DFT results

| formula | space group | method | net magnetic moment [μB per atom] |
|---|---|---|---|
| FeNiP | P-62m, No. 189 | r2SCAN | 0.0 |